Calculated properties

DFT-LDA gives perovskite SrTiO$_{3}$ with 1 Ti replaced by Hf in a supercell of 4 formula units ((001) epilayer with -2% biaxial strain, sp. gr. P4, pseudocubic a ≤ b) (remark: the same calculation in r2SCAN+rVV10 missed its lab check; for one orientation of the dopants; the cell is polar, so this may be a frozen ferroelectric's response; r2SCAN+rVV10 missed a lab check of how strain shifts anatase's soft mode; omits the quantum motion that keeps real SrTiO3 non-polar) a soft-mode frequency along a of 127 cm-1, a soft-mode frequency along b of 127 cm-1, a soft-mode frequency along c of 183 cm-1, a soft-mode share of the ionic permittivity along a of 0.34, a soft-mode share of the ionic permittivity along b of 0.34 and a soft-mode share of the ionic permittivity along c of 0.27.